DFT results

With PET-MAD-S 1.6 (machine-learned potential), we obtain for a neutral Pt vacancy (5-fold site) in BaPt2Ga2 (space group P4/nmm) (30-atom cell, from the pure elements) a defect formation energy of 1.9 eV.